Simulation summary

Compound  System  Theory  Remark  Binding energy offset of the hafnium 4f7/2 photoemission peak from the substrate's own peak [eV]
bare m-HfO$_{2}$(001) surface  surface Hf atom (bonded to 5 O, and to F of the adsorbate; 0.9 Å below the adsorbate-free surface's top heavy atom) beside intact adsorbed SF6, coverage 0.95 × 10¹⁴ cm⁻²  HSE06 ΔSCF on r2SCAN+rVV10 geometries  its lab check passed, but had no case like this; the surface is metastable, as it has a lower form; less sure for a transition metal in a compound  0.13